[BEEF-vdW] CaMg6La in P-6m2, no. 187: formation energy from the elements = -0.06 eV/atom
[MACE-MPA-0 (machine-learned potential)] AlLu2TaO7 in Cmcm, no. 63: lowest Γ-point phonon frequency excluding acoustic modes (imaginary reported as negative) = -300.4 1/cm